First-principles data

formula	case	method	remark	IP [eV]
ordered Mo0.5W0.5Te2	2D form, -0.75% biaxial strain in its plane	DFT (LDA)	-	5.03
ScSbSe2Te	sheet, +0.5% biaxial strain in its plane	rSCAN	doubtful	6.36